Calculated properties

Q: What does DD-RSH-CAM give for silver on the indium site (AgIn) in ordered In₀.₂₅Al₀.₇₅P (space group P4̄3m, No. 215) (chemically ordered alloy)?
A: The r_min(Ag–P), charge state q = -2 is 2.48 Å and the silver displacement from the lattice site in the -2 charge state is 0.01 Å.